PBEsol gives the Σ43 (335)[1-10] symmetric tilt grain boundary in fcc Cu (remark: not checked against measurements; the work of separation may be too high; may not be converged; may depend on the cell's size) a work of separation into two free surfaces of 3.00 J m⁻². RPBE gives the Σ43 (335)[1-10] symmetric tilt grain boundary in rock-salt TaC (remark: not checked against measurements) a work of separation into two free surfaces of 4.14 J m⁻². PBEsol gives a junction of two bcc Mo(110) electrodes separated by O at 55.2 atoms per nm² (listed from the bottom up, close-packed rows parallel) (remark: the same calculation in r2SCAN missed its lab check; an idealized interface; the parted faces rebuild; a lower structure may exist) a work of separation at the weakest cut of 1.10 J m⁻². RPBE gives the Σ89 (850)[001] symmetric tilt grain boundary in fcc Rh (remark: not checked against measurements) a work of separation into two free surfaces of 3.08 J m⁻². PBEsol gives the Σ53 (6-41)[11-2] symmetric tilt grain boundary in CsCl-type RhAl (remark: not checked against measurements) a work of separation into two free surfaces of 3.01 J m⁻². HSE06 gives the Σ5 (310)[001] symmetric tilt grain boundary in diamond-cubic C (remark: not checked against measurements) a work of separation into two free surfaces of 9.29 J m⁻². r2SCAN gives the Σ13 (31-40) twin boundary in WC-type WC (remark: not checked against measurements) a work of separation into two free surfaces of 4.86 J m⁻². HSE06 predicts that the Σ37 (610)[001] symmetric tilt grain boundary in diamond-cubic Si (remark: not checked against measurements) has a work of separation into two free surfaces of 2.39 J m⁻². r2SCAN gives the (111)-oriented Al3Sc–Cl–Al3Sc sandwich with AuCu3-type leads and 3.5 interlayer atoms per nm² (listed from the bottom up, close-packed rows parallel, the two leads aligned) (remark: this method missed its lab check; an idealized interface) a work of separation at the weakest cut of 1.20 J m⁻². RPBE predicts that the (21-32) twin boundary in rhenium with the hexagonal close-packed structure (remark: not checked against measurements) has a work of separation into two free surfaces of 5.13 J m⁻². PBEsol predicts that the (109)[010] symmetric tilt grain boundary in C11b WSi2 (remark: not checked against measurements) has a work of separation into two free surfaces of 3.71 J m⁻². RPBE predicts that the C11b MoSi2(110)/C11b MoSi2(110) interface containing 28.2 × 10¹⁴ O atoms/cm² (listed from the bottom up, close-packed rows parallel) (remark: the same calculation in r2SCAN missed its lab check; an idealized interface; the parted faces rebuild; a lower structure may exist) has a work of separation at the weakest cut of 0.73 J m⁻². r2SCAN predicts that the Σ67 (972)[-111] symmetric tilt grain boundary in fcc Al (remark: not checked against measurements) has a work of separation into two free surfaces of 1.61 J m⁻². PBEsol gives a junction of two bcc W(110) electrodes separated by B at 7 atoms per nm² (listed from the bottom up, close-packed rows parallel) (remark: the same calculation in r2SCAN missed its lab check; an idealized interface; the parted faces rebuild) a work of separation at the weakest cut of 6.37 J m⁻². PBEsol predicts that Σ5 (310)[001] STGB in fcc Ir (remark: not checked against measurements) has a work of separation into two free surfaces of 5.27 J m⁻². PBEsol predicts that the Σ21 (4-21)[11-2] symmetric tilt grain boundary in fluorite CoSi2 (remark: not checked against measurements; may include another fault beside the boundary; a lower structure may exist; may depend on the cell's size) has a work of separation into two free surfaces of 3.39 J m⁻². r2SCAN predicts that the C54 TiSi2(001)/F/C54 TiSi2(001) stack with an interfacial F coverage of 6.8 atoms/nm² (listed from the bottom up, close-packed rows parallel, with a the shortest axis and c the longest) (remark: this method missed its lab check; an idealized interface; the parted faces rebuild; a lower structure may exist) has a work of separation at the weakest cut of 1.15 J m⁻². RPBE predicts that 3.5 C atoms per nm² between two MnP-type NiSi(010) crystals (listed from the bottom up, close-packed rows parallel) (remark: the same calculation in r2SCAN missed its lab check; an idealized interface; the parted faces rebuild) has a work of separation at the weakest cut of 2.75 J m⁻². r2SCAN predicts that hcp-Ru symmetric tilt GB, GB plane (11-26), tilt axis [1-100] (remark: not checked against measurements) has a work of separation into two free surfaces of 4.88 J m⁻². RPBE predicts that Σ5 (210)[001] STGB in fcc Ag (remark: not checked against measurements) has a work of separation into two free surfaces of 0.93 J m⁻². r2SCAN gives the (201)[010] symmetric tilt grain boundary in β-Sn (remark: not checked against measurements; r2SCAN puts another bulk phase lower; a lower structure may exist; the work of separation may be too high; the cut leaves faces that lie above the crystal's plain ones; may depend on the cell's size; the boundary is a wide layer) a work of separation into two free surfaces of 0.89 J m⁻². PBEsol gives the Σ41 (540)[001] symmetric tilt grain boundary in rock-salt TiN (remark: not checked against measurements; a lower structure may exist) a work of separation into two free surfaces of 2.95 J m⁻². r2SCAN predicts that the (31-43) twin boundary in osmium with the hexagonal close-packed structure (remark: not checked against measurements) has a work of separation into two free surfaces of 5.50 J m⁻². PBEsol gives the Σ11 (332)[1-10] symmetric tilt grain boundary in rock-salt TiC (remark: not checked against measurements) a work of separation into two free surfaces of 5.85 J m⁻². r2SCAN predicts that the (121) twin grain boundary in monoclinic HfO2 (remark: not checked against measurements) has a work of separation into two free surfaces of 2.17 J m⁻². r2SCAN gives the Σ75 (7-51)[11-2] symmetric tilt grain boundary in fcc Au (remark: not checked against measurements; a lower structure may exist; the work of separation may be too high; may not be converged; may depend on the cell's size; the boundary is a wide layer) a work of separation into two free surfaces of 1.87 J m⁻². r2SCAN predicts that the Σ3 (110) twist grain boundary in rock-salt ZrN (remark: not checked against measurements) has a work of separation into two free surfaces of 2.92 J m⁻². r2SCAN predicts that the rock-salt MgO Σ3 (77-5)/(-1 -1 11)[1-10] asymmetric tilt grain boundary (remark: not checked against measurements; a lower structure may exist) has a work of separation into two free surfaces of 1.80 J m⁻². r2SCAN gives the (110) twin grain boundary in monoclinic ZrO2 (remark: not checked against measurements; a lower structure may exist; the work of separation may be too high; may not be converged) a work of separation into two free surfaces of 2.84 J m⁻². r2SCAN predicts that the Σ11 (441)/(-2-25)[1-10] asymmetric tilt grain boundary in CsCl-type IrAl (remark: not checked against measurements) has a work of separation into two free surfaces of 3.29 J m⁻². RPBE predicts that the Σ3 asymmetric [1-10] tilt GB with boundary planes (22-1) and (001) in CsCl-type NiAl (remark: not checked against measurements) has a work of separation into two free surfaces of 3.13 J m⁻². RPBE gives the Σ19 (331)[1-10] symmetric tilt grain boundary in rock-salt HfN (remark: not checked against measurements) a work of separation into two free surfaces of 2.59 J m⁻².